compound; symmetry; theory; result
copper titanium oxide (Cu2TiO4); Imma; r2SCAN; volume 10 Å³ per atom
barium lead chromium oxide (BaPbCr2O5); P1; r2SCAN+U; "largest atomic moment 2.43 μB; magnetisation 0.00 T; lead of parallel spins over the best other order -18 meV per magnetic atom"
CaMgPb intermetallic; P4/nmm; r2SCAN; magnetic moment 0.0 μB per atom
RhOSe; Iba2; r2SCAN+rVV10; energy above competing phases 88 meV/atom